DFT results

## HfZrSn<sub>2</sub>Se<sub>8</sub> [No. 2]
rMS-RPBEl results
remark: doubtful: it includes the strain energy of another functional's geometry
energy of mixing from HfSnSe4 and ZrSnSe4 in the P-1 structure: 0.128 meV/atom